| compound | space group | method | ħω_p [eV] | rms band velocity at the Fermi level [×10⁵ m/s] | product of electrical resistivity ρ and carrier mean free path λ [×10⁻¹⁶ Ω m²] | ωp,min [eV] | largest principal plasma frequency [eV] | product of resistivity and electron mean free path along the most favourable axis [×10⁻¹⁶ Ω m²] |
|---|---|---|---|---|---|---|---|---|
| Dy1 Zn2 | Imma | r2SCAN | 4.19 | 4.99 | 14.8 | 3.79 | 4.82 | 12.7 |
| Ba3 Ir2 O7 | I4/mmm | r2SCAN | 2.67 | 3.13 | 22.6 | 0.18 | 3.27 | 15.1 |